{"compound": "a-InGaZnO (In:Ga:Zn = 2:1:3)", "system": "Zn atom (bonded to 4 O; 3.86 Å from the defect) at an O vacancy holding one H (charge +1; as H on metal; the missing O was bonded to 3 In and 1 Zn; nearest metals In at 2.0 Å, In at 2.1 Å, Zn at 2.5 Å, In at 2.6 Å and Zn at 3.2 Å)", "method": "HSE06 on r2SCAN geometries", "remark": "such values missed their lab check; a learned potential made the glass", "quadrupole coupling C_Q of ⁶⁷Zn [MHz]": 23.0}